At the transition-state theory on optB88-vdW//r²SCAN+rVV10 level, the reaction [C6H4N3]* + Hf(NMe2)4 → NMe2* + [C6H4N3]Hf(NMe2)3 (Hf(NMe2)4 = tetrakis(dimethylamido)hafnium) at a full inhibitor layer of benzotriazole (bound by benzotriazole + OH* → C6H4N3* + H2O; 2.1 per nm²), less one molecule per cell, on amorphous SiO$_2$ with 4.1×10¹⁴ OH/cm² (1.45 nm² supercell, gas pressure 10 Pa) (remark: not checked against measurements; one patch of a glass that a learned potential made; the reference layer relaxed to a lower form; the slab has a lower form; with estimated vibrations) shows a −k$_B$ d ln k$_{des}$/d(1/T) of the gaseous product at 250 °C of 1.64 eV and a log10 of the desorption rate constant of the gaseous product in s⁻¹ at 250 °C of 3.8.